Sn2VO4F (P2/m) by r2SCAN+rVV10 (remark: the magnetic order is undecided) => largest atom-resolved magnetic moment 1.49 Bohr magnetons, net magnetization 0.22 T, magnetic energy difference ΔE = E_other − EFM (lowest-energy other order) 0.0 meV per magnetic atom
monoclinic VCeO4 (P2/c) by r2SCAN meta-GGA => largest atom-resolved magnetic moment 0.49 Bohr magnetons, net magnetization 0.16 T, magnetic energy difference ΔE = E_other − EFM (lowest-energy other order) 4 meV per magnetic atom
Ba4CoO4S (P3m1) by r2SCAN meta-GGA => largest atom-resolved magnetic moment 2.17 Bohr magnetons, net magnetization 0.00 T, magnetic energy difference ΔE = E_other − EFM (lowest-energy other order) -7 meV per magnetic atom
monoclinic MnPO4 (C2/c) by r2SCAN+U => largest atom-resolved magnetic moment 3.32 Bohr magnetons, net magnetization 0.70 T, magnetic energy difference ΔE = E_other − EFM (lowest-energy other order) 5 meV per magnetic atom
tetragonal PtNiZnMgS4 (P4_2nm) by r2SCAN meta-GGA => largest atom-resolved magnetic moment 1.33 Bohr magnetons, net magnetization 0.00 T, magnetic energy difference ΔE = E_other − EFM (lowest-energy other order) -28 meV per magnetic atom
LuFe2CrO6 (P1) by r2SCAN+U => largest atom-resolved magnetic moment 3.91 Bohr magnetons, magnetic energy difference ΔE = E_other − EFM (lowest-energy other order) -148 meV per magnetic atom
monoclinic Cr2Y2S5 (P2/c) by r2SCAN+rVV10 => largest atom-resolved magnetic moment 3.36 Bohr magnetons, net magnetization 0.00 T, magnetic energy difference ΔE = E_other − EFM (lowest-energy other order) -35 meV per magnetic atom
hexagonal Al2Ni2ScSi (P6/mmm) by r2SCAN meta-GGA (remark: the magnetic order is undecided) => largest atom-resolved magnetic moment 0.09 Bohr magnetons, net magnetization 0.02 T, magnitude of the spin polarization at the Fermi level 2 %